Task: estimate the TASK result for W_Ga near the a-Al2O3/a-InGaZnO4 interface (a-InGaZnO4 side, 0.6 Å from interface 2, site with 5 O nearest neighbors) (remark: one site in one model; one charge is only metastable; the glass itself may hold the carrier; not converged with the cell's size).
Answer: (+1/0) charge transition level above the a-InGaZnO4 VBM 2.61 eV